DFT results

crystal, case, theory, remark, "mean formation energy per adsorbate (0.5 per nm², against CH4(g), H2O(g) and H2(g)) [eV]", "mean formation energy per adsorbate (1.1 per nm², against CH4(g), H2O(g) and H2(g)) [eV]", "mean formation energy per adsorbate (1.6 per nm², against CH4(g), H2O(g) and H2(g)) [eV]", "mean formation energy per adsorbate (2.2 per nm², against CH4(g), H2O(g) and H2(g)) [eV]", "mean formation energy per adsorbate (2.7 per nm², against CH4(g), H2O(g) and H2(g)) [eV]", "mean formation energy per adsorbate (4.4 per nm², against CH4(g), H2O(g) and H2(g)) [eV]"
an adlayer of acac on Ir(211), "1.82 nm² cell, acac: acetylacetonate", rev-vdW-DF2, not checked against measurements, 3.16, 3.20, 3.34, 3.37, 3.74, 4.53